Computed values

| Crystal | Symmetry | Method | Remark | Result |
|---|---|---|---|---|
| PdLa₄O₇ | C2/m, no. 12 | r2SCAN | - | gap slope with pressure 10.7 meV/GPa; calculated gap slope with log volume -1.27 eV; calculated least direct gap slope with log volume -2.52 eV; hydrostatic bulk modulus 119 GPa |
| CuBiTeO₆ | P2/c, no. 13 | r2SCAN | - | gap slope with pressure -24.7 meV/GPa; calculated gap slope with log volume 1.31 eV; calculated least direct gap slope with log volume 1.29 eV; log moment slope with log volume 0.29; hydrostatic bulk modulus 53.2 GPa |
| Tb₄N₂Se₃ | C2/m, no. 12 | r2SCAN | 4f levels left out | gap slope with pressure -49.6 meV/GPa; calculated gap slope with log volume 3.53 eV; calculated least direct gap slope with log volume 3.75 eV; hydrostatic bulk modulus 71.2 GPa |
| Sr2CeThP4 | P2/m | r2SCAN+rVV10 | - | gap slope with pressure 11.2 meV/GPa; calculated gap slope with log volume -0.78 eV; hydrostatic bulk modulus 69.8 GPa |
| barium manganese arsenide | I4/mmm, no. 139 | r2SCAN | - | gap slope with pressure -54.6 meV/GPa; calculated gap slope with log volume 2.72 eV; calculated least direct gap slope with log volume 1.77 eV; log moment slope with log volume 0.32; hydrostatic bulk modulus 49.8 GPa |
| cesium nonachlorodibismuthate | P-3m1, no. 164 | r2SCAN+rVV10 | - | gap slope with pressure -101 meV/GPa; calculated gap slope with log volume 1.60 eV; calculated least direct gap slope with log volume 1.60 eV; hydrostatic bulk modulus 15.8 GPa |
| Rb₂SnI₆O₁₈ | R-3, no. 148 | r2SCAN | - | gap slope with pressure -67.3 meV/GPa; calculated gap slope with log volume 1.82 eV; hydrostatic bulk modulus 27.1 GPa |
| CaNb2O(P4O13)(P2O7) | C2/m | r2SCAN | - | gap slope with pressure 28.0 meV/GPa; calculated gap slope with log volume -1.57 eV; calculated least direct gap slope with log volume -1.57 eV; hydrostatic bulk modulus 56.1 GPa |
| Ba2Mn3O8 | C2/m | r2SCAN+U | - | gap slope with pressure 25.1 meV/GPa; calculated gap slope with log volume -3.03 eV; calculated least direct gap slope with log volume -3.01 eV; log moment slope with log volume 0.45; hydrostatic bulk modulus 121 GPa |
| Fr2HgF4 | I4/mmm | r2SCAN | - | gap slope with pressure -86.6 meV/GPa; calculated gap slope with log volume 2.76 eV; calculated least direct gap slope with log volume -0.34 eV; hydrostatic bulk modulus 31.8 GPa |
| Cu₄La₄O₄Se₃S | P4mm, no. 99 | r2SCAN | - | gap slope with pressure -9.8 meV/GPa; calculated gap slope with log volume 0.80 eV; hydrostatic bulk modulus 81.7 GPa |
| samarium disilicate | P2₁/c, no. 14 | r2SCAN | 4f levels left out | gap slope with pressure 19.9 meV/GPa; calculated gap slope with log volume -2.22 eV; calculated least direct gap slope with log volume -2.22 eV; hydrostatic bulk modulus 111 GPa |
| AgLaBaTe₂S | Cmcm, no. 63 | r2SCAN+rVV10 | - | gap slope with pressure -61.2 meV/GPa; calculated gap slope with log volume 2.73 eV; calculated least direct gap slope with log volume 1.68 eV; hydrostatic bulk modulus 44.6 GPa |
| Hg₂Cs₃Cl₂F₅ | I4/mmm, no. 139 | r2SCAN+rVV10 | - | gap slope with pressure 14.3 meV/GPa; calculated gap slope with log volume -0.48 eV; hydrostatic bulk modulus 33.5 GPa |
| SrGd2O4 | Fd-3m | r2SCAN | - | gap slope with pressure 26.6 meV/GPa; calculated gap slope with log volume -2.96 eV; calculated least direct gap slope with log volume -3.04 eV; log moment slope with log volume 0.02; hydrostatic bulk modulus 111 GPa |
| Zn(NH3)2Se4 | P21 | r2SCAN+rVV10 | - | gap slope with pressure -94.1 meV/GPa; calculated gap slope with log volume 1.77 eV; hydrostatic bulk modulus 18.8 GPa |
| SrVO₆P | P2₁/c, no. 14 | r2SCAN | - | gap slope with pressure 12.9 meV/GPa; calculated gap slope with log volume -1.02 eV; calculated least direct gap slope with log volume -1.34 eV; hydrostatic bulk modulus 79.2 GPa |
| C₁₄H₁₈Cl₂N₆O₆Pd | P-1, no. 2 | r2SCAN+rVV10 | - | gap slope with pressure -87.3 meV/GPa; calculated gap slope with log volume 1.15 eV; calculated least direct gap slope with log volume 1.21 eV; hydrostatic bulk modulus 13.2 GPa |
| ordered Sr₀.₅Ca₀.₅SnO₃ | Pmc2₁, no. 26 | r2SCAN | - | gap slope with pressure 61.5 meV/GPa; calculated gap slope with log volume -10.0 eV; calculated least direct gap slope with log volume -10.4 eV; hydrostatic bulk modulus 163 GPa |
| Ga₂AuCuTe₄ | I-4, no. 82 | r2SCAN+rVV10 | - | gap slope with pressure 85.7 meV/GPa; calculated gap slope with log volume -4.92 eV; calculated least direct gap slope with log volume -4.92 eV; hydrostatic bulk modulus 57.4 GPa |
| Te₂Se | P6₃mc, no. 186 | r2SCAN+rVV10 | - | gap slope with pressure -95.4 meV/GPa; calculated gap slope with log volume 2.44 eV; calculated least direct gap slope with log volume 1.85 eV; hydrostatic bulk modulus 25.6 GPa |
| Sn₂Ca₃O₇ | Cmc2₁, no. 36 | r2SCAN | - | gap slope with pressure 59.5 meV/GPa; calculated gap slope with log volume -8.74 eV; calculated least direct gap slope with log volume -8.56 eV; hydrostatic bulk modulus 147 GPa |
| Na2Te | Fm-3m | r2SCAN+rVV10 | - | gap slope with pressure 136 meV/GPa; calculated gap slope with log volume -2.93 eV; calculated least direct gap slope with log volume -2.93 eV; hydrostatic bulk modulus 21.6 GPa |
| Sc₃B₅O₁₂ | Pmna, no. 53 | r2SCAN | - | gap slope with pressure 5.1 meV/GPa; calculated gap slope with log volume -1.08 eV; calculated least direct gap slope with log volume -1.20 eV; hydrostatic bulk modulus 211 GPa |
| C₂H₃CuN₄S | P2₁/c, no. 14 | r2SCAN+rVV10 | - | gap slope with pressure -43.1 meV/GPa; calculated gap slope with log volume 1.04 eV; calculated least direct gap slope with log volume 0.97 eV; hydrostatic bulk modulus 24.0 GPa |
| BaZn3V2O8(OH)2 | R-3m | r2SCAN | - | gap slope with pressure -29.1 meV/GPa; calculated gap slope with log volume 2.95 eV; calculated least direct gap slope with log volume 3.04 eV; hydrostatic bulk modulus 101 GPa |
| ZrInMnF₇ | Cmcm, no. 63 | r2SCAN+U | - | gap slope with pressure -52.3 meV/GPa; calculated gap slope with log volume 3.50 eV; log moment slope with log volume 0.01; hydrostatic bulk modulus 67.0 GPa |
| Al₂ZnTe₂Se₂ | P1, no. 1 | r2SCAN+rVV10 | - | gap slope with pressure 87.9 meV/GPa; calculated gap slope with log volume -3.61 eV; calculated least direct gap slope with log volume -3.64 eV; hydrostatic bulk modulus 41.1 GPa |
| Ba₂(ClO₂)₄·7H₂O | C2/c, no. 15 | r2SCAN+rVV10 | - | gap slope with pressure -56.4 meV/GPa; calculated gap slope with log volume 1.77 eV; calculated least direct gap slope with log volume 1.77 eV; hydrostatic bulk modulus 31.5 GPa |
| C₁₄H₁₁BrO₂S | P2₁, no. 4 | r2SCAN+rVV10 | - | gap slope with pressure -73.5 meV/GPa; calculated gap slope with log volume 0.95 eV; calculated least direct gap slope with log volume 0.75 eV; hydrostatic bulk modulus 12.9 GPa |
| PdCa₃P₂ | Pnma, no. 62 | r2SCAN | - | gap slope with pressure 3.7 meV/GPa; calculated gap slope with log volume -0.20 eV; calculated least direct gap slope with log volume -0.20 eV; hydrostatic bulk modulus 55.4 GPa |
| PdCsCl₃ | Ibam, no. 72 | r2SCAN+rVV10 | - | gap slope with pressure -54.9 meV/GPa; calculated gap slope with log volume 0.74 eV; calculated least direct gap slope with log volume 0.74 eV; hydrostatic bulk modulus 13.5 GPa |